Calculated properties

r2SCAN+rVV10 run on a parallel bilayer of ZrSe2 on GaSe with its upper layer shifted 7/12 of the cell's long diagonal from AbbA AbC stacking, sites lettered from the bottom, anions in capitals, strained to a common lattice, AbbA BcA is at 1/3 (remark: not checked against measurements) finished: energy relative to AbbA BcA stacking = 19.10 meV per unit cell, interlayer spacing between the facing atomic planes = 3.300 Å, electrostatic potential step (vacuum above minus below) = -22.0 mV
LDA run on parallel bilayer of SnS2 on GaS in AbbA AbC stacking, stacking listed bottom to top, anions in uppercase, layers strained to a common in-plane lattice constant (remark: not checked against measurements) finished: energy relative to AbbA BcA stacking = 58.94 meV per unit cell, interlayer spacing between the facing atomic planes = 3.654 Å, electrostatic potential step (vacuum above minus below) = -37.0 mV